Al4Sb3As in P-43m, #215, hydrogen-for-antimony substitution (H_Sb), alloy with ordered site occupancies, growth conditions best suited to forming the defect, μ_H − μ_H(elemental) = -0.71 eV, μ_Sb − μ_Sb(elemental) = -0.48 eV by r2SCAN+rVV10 with HSE06 band edges (remark: an unsure finite-size correction; not checked against measurements) => formation energy with Fermi level at valence band top (charge -3) 7.62 eV
4H-SiC in P63mc, Sc on Si's site next to interstitial F, 4H polytype, charge 0, C1 symmetry, atom: the defect's F, with 1 C and 1 Sc as neighbours by r2SCAN meta-GGA => bond angle C-F-Sc 159 degrees
a-In-Zn-O (cation ratio In:Zn = 5:1), metal with a share of the trapped electrons at an O vacancy holding one H (charge -1; with two electrons trapped on metals) by HSE06 ΔSCF on r2SCAN geometries (remark: not checked against measurements; a learned potential made the glass; most sites may ionize in a larger cell; some sites aren't minima in HSE06; most sites are probably less stable than at charge +1) => scatter (1σ) of the core-level In 3d binding-energy shift (over 21 sites where that is In) 0.24 eV
zinc-blende GaAs in F-43m, Tc on Ga's site, net spin 1 μB at charge +1 and 0 μB at charge 0 by r2SCAN meta-GGA (remark: such values missed their lab check) => relaxation energy (charge +1, from the geometry of charge 0) 0.06 eV, Huang Rhys factor (charge +1, from the geometry of charge 0) 2.7, effective phonon energy (charge +1, along the +1/0 configuration coordinate) 20 meV, relaxation energy (charge 0, from the geometry of charge +1) 0.06 eV, Huang Rhys factor (charge 0, from the geometry of charge +1) 2.7, effective phonon energy (charge 0, along the +1/0 configuration coordinate) 21 meV
low quartz (silica), pair made of a hafnium-for-silicon substitution and an aluminum-for-silicon substitution (Hf_Si–Al_Si), C1 geometry, q = 0 by r2SCAN meta-GGA => mean distance from Al to 4 O neighbours (for the defect's Al) 1.734 Å, net spin moment 1 μB
atomic H on CO-precovered Ru(10-15) (8.9 CO/nm²), slab cell with a surface area of 1.35 nm² by rev-vdW-DF2 (remark: the search may have missed a lower arrangement of the layer) => shortest bond from adsorbate H to surface Ru 1.84 Å
cuprite cuprous oxide, pair made of interstitial hydrogen and a zinc-for-copper substitution (H_i–Zn_Cu), charge 0, atom: Cu with 2 O at 1.88 to 1.90 Å and 1 H at 1.94 Å, 1.9 Å from the defect by r2SCAN meta-GGA => Bader charge of Cu (ground state) 0.57 e, change in the Bader charge of Cu (from the perfect crystal) 0.02 e
diamond(001)-2×1, otherwise covered with H, reaction H(g) + CH3* → CH4(g) (abstraction by a radical) at a surface C atom, neighbouring C site occupied by H, cell area 1.01 nm² by transition-state theory on ωB97M-V//r2SCAN+rVV10 (remark: r2SCAN+rVV10 missed its lab check on barriers) => log10 of the rate of crossing the barrier in s⁻¹ (from the gas at 1 Torr, per free site, 700 °C) -2.4, log10 of the rate of crossing the barrier in s⁻¹ (from the gas at 1 Torr, per free site, 900 °C) -1.0, log10 of the rate of crossing the barrier in s⁻¹ (from the gas at 1 Torr, per free site, 1100 °C) -0.1
tetragonal rutile tin dioxide, zinc-for-tin substitution (Zn_Sn), spin-polarized, total moment 3 μB at charge state +1 and 2 μB at charge state 0 by r2SCAN meta-GGA (remark: the same atoms are lower as another defect; one charge would lose its carrier to a band; this method missed its lab check) => transition level above valence band (+1/0) -0.19 eV, transition level below conduction band (+1/0) 1.97 eV
Al-doped polar orthorhombic HfO2 (Pca2₁) with Al on 12.5% of cation sites and charge-compensating vacancies on 3.12% of O sites, epitaxially strained to the (001) plane of the polar phase at +2% biaxial strain, in its own lowest-energy orientation, single Hf28Al4O62 SQS by DFT (PBEsol) (remark: not checked against measurements; the best-oriented polar phase is strongly distorted) => theoretical band gap (counting any defect levels) 3.87 eV
the reaction IrF6* → IrF5* + F* on Ir(111) precovered with 5.8 CO per nm², 1.03 nm² cell by r2SCAN+rVV10//rev-vdW-DF2 (remark: the same calculation in rev-vdW-DF2 missed its lab check on clean surfaces' barriers) => activation barrier from the adsorbed reactant 0.12 eV, energy of the transition state relative to the gas-phase reactant -2.88 eV
V_O in a-In-Ga-Zn-O (In:Ga:Zn = 2:1:1), simulation cell of 171 atoms, sample ID 1 by HSE06 + transition-state theory with r2SCAN prefactors (remark: a learned potential made the glass; not checked against measurements; corrected for the glass's own relaxation) => log10 of the diffusivity's Arrhenius prefactor in cm²/s (charge +2, 100 to 400 °C) -0.7
In-Ga-Zn oxide (amorphous, 2:2:1 metal atomic ratio), O atom (bonded to 1 In and 2 Ga; 2.73 Å from the defect) at interstitial H (charge -1; as a hydroxyl; nearest metals In at 2.6 Å, Ga at 2.7 Å, In at 2.8 Å, Ga at 2.8 Å and In at 2.8 Å) by LAK on r2SCAN geometries (remark: such values missed their lab check; a learned potential made the glass; metals trap two of the electrons, and in HSE06 such forms are almost never as stable as charge +1; includes a lasting rearrangement of the glass) => quadrupole coupling C_Q of ¹⁷O 5.25 MHz
AlN(10-10), with one NH2 on each top Al and one H on each top N, O atom (in C5H7O2, which has no bond to the surface; bonded to C; accepting 3 H bonds from N; one of 2 alike) of reacted acetylacetone (enol) (split into C5H7O2 (with no bond to the surface) and H (on N)), coverage 1.08 per nm² by PBEsol ΔSCF on r2SCAN+rVV10 geometries (remark: not checked against measurements; other products may be lower) => core-level O 1s binding-energy shift (relative to O bonded to C in gaseous Hacac) -2.35 eV
SiH3SiHSiH3 adsorbed on the Si-terminated TaSi2(10-12) surface pre-covered by 6.5 I nm⁻², slab cell with a surface area of 1.53 nm² by optB88-vdW//rev-vdW-DF2 (remark: the same calculation in rev-vdW-DF2 missed its lab check on clean surfaces; the surface itself rearranges; the layer rearranges into a higher form than its reference, and a lower one may exist; an adsorbate has partly split; the search may have missed a lower arrangement of the layer) => formation energy (against SiH4(g) and H2(g)) 0.82 eV
gas-phase dissociative ionization e⁻ + PMe2(OiPr) → PMe(OiPr)⁺ + CH3 + 2 e⁻ by CCSD(T)//ωB97X-D3(BJ) (remark: not checked against measurements) => thermochemical threshold energy at 0 K 9.92 eV